First-principles data

Task: estimate the LDA result for trigonal BiSbSSe$_2$ (space group #156).
Answer: formation energy -0.33 eV/atom

Task: estimate the r²SCAN result for RbCsAg3AuP2 (space group Cm).
Answer: lattice constant a 15.84 Å, lattice constant b 5.826 Å, lattice constant c 5.953 Å, density 5.152 g/cm³, mean distance to the nearest neighbour 2.702 Å and β of the conventional cell 110.0 °

Q: What does PBEsol give for A15 V$_3$Pd (space group #223)?
A: The lowest optical phonon at the zone centre (negative if imaginary) is 92.30 cm⁻¹.

Task: estimate the WC result for cubic Sr$_2$AlFeO$_6$ (space group #225) (remark: not the ground state).
Answer: magnetic moment 0.30 μB/atom

Q: What does r²SCAN give for tetragonal InBN$_2$ (space group #115)?
A: The lowest optical phonon at the zone centre (negative if imaginary) is 248.7 cm⁻¹, the mean lattice thermal conductivity at 300 K is 26.48 W/(m K), the lattice thermal conductivity across the c axis at 300 K is 28.32 W/(m K) and the mean lattice thermal conductivity at 300 K with a single isotope of each element is 26.63 W/(m K).

Task: estimate the rVV10 result for hexagonal AgCN (space group #183) (remark: doubtful: it relaxed to a cell whose proportions differ from the given one's by over 8%).
Answer: lowest optical phonon at the zone centre (negative if imaginary) 156.1 cm⁻¹

Q: What does r²SCAN give for monoclinic Zr$_2$CrMn$_2$Fe (space group #12) (remark: doubtful)?
A: The magnetic moment is 0.66 μB/atom.

Task: estimate the rSCAN result for Zr2WRh (space group P4/mmm).
Answer: density of states within about 0.2 eV of the Fermi level 0.645 states/eV per atom and mean Fermi velocity 3.923 10⁵ m/s

Q: What does PBEsol give for tetragonal WMo$_2$Ta (space group #123)?
A: The elastic Debye temperature is 387.2 K.

Task: estimate the r²SCAN result for rhombohedral LaCaPtAl (space group #160).
Answer: formation energy -0.73 eV/atom

Task: estimate the r2SCAN-L result for cubic CaPdTe (space group #216).
Answer: formation energy -1.13 eV/atom

Task: estimate the r²SCAN result for rhombohedral Al$_5$P$_2$As$_2$N (space group #160).
Answer: density 3.108 g/cm³, mean distance to the nearest neighbour 2.249 Å, lattice constant a 3.788 Å, lattice constant c 46.53 Å and mean distance from the N site to its 4 nearest neighbours 2.150 Å